DFT results

## tetragonal CaCdSi in P4/nmm, constrained to the CaMgSi lattice
r²SCAN results
remark: doubtful
phonon-limited basal-plane resistivity at 300 K: 67.11 micro-ohm cm
phonon-induced electrical resistivity in the c direction at 300 K: 147.4 micro-ohm cm
dimensionless electron–phonon coupling λel-ph: 0.212
electron mean free path λ (300 K): 8.745 nm